Simulation summary

tetragonal tetraberyllium boride in #129, point defect Zn_Be (11-fold site), with 2.5% zinc | PBEsol | density of states within about 0.4 eV of the Fermi level: 0.088 states/eV per atom